Computed values

## CdTe(110)–MoN interface
r2SCAN with HSE06 band edges results
remark: this method failed a lab check: a barrier's change between two contacts on one III–V crystal; this method failed a lab check: a barrier's change between two nitrides or other such compounds on Si or Ge
E$_{c}$ − E$_{F}$ at the interface: 0.52 eV
E$_{F}$ − E$_{v}$ at the interface: 0.72 eV

## ε-GaSe(0001) on top of hexagonal Si$_{3}$N$_{4}$(0001)
r2SCAN+rVV10 results
work of separation (WoS): 0.41 J m⁻²
shortest nearest-neighbor distance across the interface: 2.73 Å
dipole potential step across the interface: -1.43 eV

## Ni(001) bonded to Al-terminated LiAlO$_{2}$(101) (γ-LiAlO2 structure)
r2SCAN+rVV10 results
interfacial distance: 1.49 Å

## CuAu(101) bonded to C-terminated WC(0001) (tungsten carbide structure)
r2SCAN+rVV10 results
interfacial cleavage energy: 3.39 J m⁻²
work of adhesion (capped at twice the metal surface energy): 2.81 J m⁻²
contact angle: 0 deg
interfacial distance: 1.58 Å

## IrSb$_{3}$(110) on top of CaZn$_{2}$P$_{2}$(10-11)
r2SCAN+rVV10 results
shortest nearest-neighbor distance across the interface: 2.29 Å

## ZnO(0001)–PdAs$_{2}$ interface
r2SCAN with HSE06 band edges results
remark: this method failed its lab check
E$_{c}$ − E$_{F}$ at the interface: -0.66 eV
E$_{F}$ − E$_{v}$ at the interface: 3.16 eV

## InGaP (In fraction 0.3125)/In$_{0.4375}$Al$_{0.125}$Ga$_{0.4375}$P heterojunction on a (110) GaAs substrate
HSE06 with spin–orbit coupling results
CBO (In$_{0.4375}$Al$_{0.125}$Ga$_{0.4375}$P relative to In$_{0.3125}$Ga$_{0.6875}$P): 0.090 eV
VBO (In$_{0.3125}$Ga$_{0.6875}$P relative to In$_{0.4375}$Al$_{0.125}$Ga$_{0.4375}$P): 0.106 eV
theoretical band gap E$_{g}$ of In$_{0.3125}$Ga$_{0.6875}$P: 1.924 eV
theoretical band gap E$_{g}$ of In$_{0.4375}$Al$_{0.125}$Ga$_{0.4375}$P: 2.121 eV

## 6H-SiC(0001)–FeB$_{4}$ interface
r²SCAN results
energy per unit interface area: 1.85 J m⁻²

## Re(0001) bonded to Mg-terminated KMgF$_{3}$(001) (cubic perovskite structure)
r2SCAN+rVV10 results
remark: this method failed a lab check: a work of adhesion's change between two substrates
interfacial cleavage energy: 0.58 J m⁻²
work of adhesion (capped at twice the metal surface energy): 0.58 J m⁻²
contact angle: 145 deg

## LaLuO$_{3}$(001) on top of InOF(101)
r2SCAN+rVV10 results
work of separation (WoS): 2.12 J m⁻²
shortest nearest-neighbor distance across the interface: 2.09 Å
dipole potential step across the interface: -1.36 eV

## orthorhombic LaCrO3(100) with a cubic TmIn3(110) overlayer
r2SCAN+rVV10 results
shortest nearest-neighbor distance across the interface: 2.10 Å
dipole potential step across the interface: 0.06 eV

## Hf$_{0.6}$Ga$_{0.4}$O$_{1.1}$N$_{0.47}$/4H-SiC
r2SCAN with hybrid band edges results
remark: a learned potential made the glass; this method failed a lab check: barrier for electrons
conduction band offset (CBO, Hf$_{0.6}$Ga$_{0.4}$O$_{1.1}$N$_{0.47}$ relative to 4H-SiC): 0.187 eV

## bilayer NbS$_{3}$
r2SCAN+rVV10 results
normal stiffness: 60.0 GPa/nm
shear stiffness: 18.9 GPa/nm
gap between the layers' outermost nuclei: 2.857 Å

## ScRh on GaAs(001)
r2SCAN with HSE06 band edges results
remark: this method failed its lab check
E$_{c}$ − E$_{F}$ at the interface: 0.59 eV
E$_{F}$ − E$_{v}$ at the interface: 0.63 eV

## trigonal Si$_{3}$N$_{4}$(10-10) on top of cubic C(110)
r2SCAN+rVV10 results
shortest nearest-neighbor distance across the interface: 1.43 Å

## SiGe(110)–ScIr$_{2}$ interface
r2SCAN with HSE06 band edges results
remark: this method failed its lab check
E$_{c}$ − E$_{F}$ at the interface: 0.72 eV
E$_{F}$ − E$_{v}$ at the interface: 0.32 eV

## cubic C(110) on top of InN(10-10)
r2SCAN+rVV10 results
shortest nearest-neighbor distance across the interface: 1.49 Å

## α-Ga$_{2}$O$_{3}$(11-20)–RuAl interface
r2SCAN with HSE06 band edges results
remark: this method failed its lab check
E$_{c}$ − E$_{F}$ at the interface: 0.22 eV
E$_{F}$ − E$_{v}$ at the interface: 4.41 eV

## SiO$_{2}$(001) (I-42d) (distorted by relaxation) on top of cubic TaN(100)
r2SCAN+rVV10 results
remark: this method missed its lab check
total (electronic + ionic) dielectric constant of the film's bulk phase along the interface normal: 4.02
bulk electronic dielectric constant of the film material normal to the interface: 2.21

## Si(110)–ZrCu$_{5}$ interface
r²SCAN results
energy per unit interface area: 0.46 J m⁻²

## Pt$_{2}$Si(112) on top of WO$_{3}$(001)
r2SCAN+rVV10 results
shortest nearest-neighbor distance across the interface: 1.68 Å
dipole potential step across the interface: -1.00 eV

## Cm B4C(010) on R-3m Ca2AsI(10-14)
r2SCAN+rVV10 results
work of separation (WoS): 1.67 J m⁻²
shortest nearest-neighbor distance across the interface: 1.97 Å
dipole potential step across the interface: 1.09 eV

## Fe(110)/Si$_{2}$N$_{2}$O(100) stack
r2SCAN+rVV10 with HSE06 band edges results
remark: this method failed a lab check: a barrier's change between two metals on one substrate
E$_{c}$ − E$_{F}$ at the interface: 3.71 eV
E$_{F}$ − E$_{v}$ at the interface: 2.95 eV

## W$_{3}$Cr in contact with SiO$_{2}$
r2SCAN with HSE06 band edges results
remark: a learned potential made the glass; doubtful
E$_{F}$ − E$_{v}$ at the interface: 5.037 eV

## Cmcm Sr3Sn2O7(100) on Fm-3m AgCl(100)
r2SCAN+rVV10 with HSE06 band edges results
VBO (Sr$_{3}$Sn$_{2}$O$_{7}$ relative to AgCl): -1.09 eV
CBO (Sr$_{3}$Sn$_{2}$O$_{7}$ relative to AgCl): 0.69 eV

## crystalline HfTa on amorphous Al2O3 with 4.5 O/nm² between them
r²SCAN results
remark: a learned potential made the glass; this method failed its lab check
effective gate work function φ$_{m}$,eff: 3.707 eV

## crystalline Zr$_{3}$AlC$_{4}$ in contact with HfO$_{2}$, with 4.5 interfacial O atoms per nm²
r²SCAN results
remark: a learned potential made the glass; this method failed its lab check
effective gate work function φ$_{m}$,eff: 3.486 eV

## FeNi$_{3}$(100) on top of tetragonal MoO$_{2}$(001)
r2SCAN+rVV10 results
work of separation (WoS): 2.87 J m⁻²
shortest nearest-neighbor distance across the interface: 1.89 Å
contact potential difference (CPD): 0.60 eV

## Si(110)–Pd$_{3}$Sn interface
r²SCAN results
energy per unit interface area: 0.02 J m⁻²

## Si$_{0.5}$Ge$_{0.5}$/Ge(001) heterojunction with an interfacial Ge or Si atom replaced by In, 1.55·10¹⁴ at./cm²
r²SCAN results
remark: the alloy is an ordered stand-in
segregation energy relative to bulk germanium: 0.02 eV
interfacial segregation energy relative to bulk Si$_{0.5}$Ge$_{0.5}$: -0.22 eV
partitioning energy (bulk Si$_{0.5}$Ge$_{0.5}$ minus bulk Ge): 0.24 eV

## Ni(111) bonded to ZnF$_{2}$(100) (rutile structure)
r2SCAN+rVV10 results
interfacial distance: 1.98 Å

## Pm-3n Nb3Sn(111) on Pmn21 Ag3PS4(010)
r2SCAN+rVV10 with HSE06 band edges results
remark: this method failed a lab check: a barrier's change between two metals on one substrate
E$_{c}$ − E$_{F}$ at the interface: 1.17 eV
E$_{F}$ − E$_{v}$ at the interface: 1.13 eV